Simulation summary

r²SCAN run on Ca2La2Pd2CuAg (Cm), at 0.5 GPa finished: volume = 25.1 Å³/atom
PET-OMAD-S (machine-learned potential) run on HfZrB (P2/m) finished: volume = 16.2 Å³/atom
r²SCAN run on MgCdRh8Zn4Si2 (I4/mmm), +3% shear strain between [001] and [100] finished: density of states within about 0.4 eV of the Fermi level = 0.314 states/eV per atom, energy relative to the unstrained cell = 3.976 meV/atom, shear stress = 3.105 GPa
rev-vdW-DF2 run on P2SSe2 (C2/m), at 0.5 GPa finished: volume = 20.9 Å³/atom
GGA-PBEsol run on FeNiCu2 (I-4m2), on the lattice of FePtCu2 finished: density of states within about 0.2 eV of the Fermi level = 0.939 states/eV per atom, mean Fermi velocity = 2.507 10⁵ m/s, spin polarisation near the Fermi level = -65.19 %, largest spin moment on one atom = 2.913 μB, magnetocrystalline anisotropy (positive for an easy axis) = -0.060 meV/atom, magnetocrystalline anisotropy per volume (positive for an easy axis) = -0.773 MJ/m³
rev-vdW-DF2 run on PbSe (P63mc) finished: elastic constant C44 = 11.96 GPa, Poisson's ratio (Hill average) = 0.282 [measured: PbSe (Fm-3m): Poisson's ratio 0.29 (300 K, ultrasonic pulse-echo)]
LDA run on Sc3GeN (Pm-3m), at 12 GPa finished: density of states within about 0.2 eV of the Fermi level = 0.486 states/eV per atom
HSE06 run on MgZr3N (Pm-3m) finished: calculated band gap = 0.00 eV
r²SCAN run on MnCoPd2Ni8 (P-1), +1.6% biaxial strain in the (001) plane (remark: doubtful: the run may have ended in a false, metastable or unconverged electronic or spin state) finished: density of states within about 0.4 eV of the Fermi level = 0.916 states/eV per atom, spin polarisation near the Fermi level = -67.41 %, energy relative to the unstrained cell = 7.573 meV/atom, mean in-plane stress, positive in tension = 5.321 GPa
M08-HX run on Pb2BiInS5 (Cmc21) finished: calculated band gap = 4.30 eV
LDA run on K3VTe4 (I-43m) finished: formation energy = -0.68 eV/atom
HSE06+D3(BJ) run on S (C2221) finished: calculated smallest direct gap = 2.988 eV, hole mass (harmonic mean over directions) = 0.861 m_e